DFT results

| Formula | System | Theory | Remark | log10 of the equilibrium site occupancy (fraction of sites) by the intact molecule at 400 °C, neglecting reactions |
|---|---|---|---|---|
| bare Mo(110) | MoCl5 adsorbed on a full inhibitor layer of imidazole (bound by imidazole → C3H3N2* + ½ H2; 5.9 per nm²), 1.54 nm² cell, gas at 10 Pa | transition-state theory on r²SCAN+rVV10 | not checked against measurements; each molecule is taken to wait as the bound ion; the adsorbed precursor is ionized, so this holds only at about one per cell; with estimated vibrations | 0.0 |
| a-SiO₂ with a surface OH coverage of 4.1 per nm² | MoO2Cl2 adsorbed on a full inhibitor layer of CF3COOH (bound by CF3COOH + OH* → C2O2F3* + H2O; 3.4 per nm²), less one molecule per cell,, 1.45 nm² supercell, gas pressure 10 Pa | transition-state theory on optB88-vdW//r²SCAN+rVV10 | not checked against measurements; one patch of a glass that a learned potential made; the slab has a lower form; with estimated vibrations | -7.4 |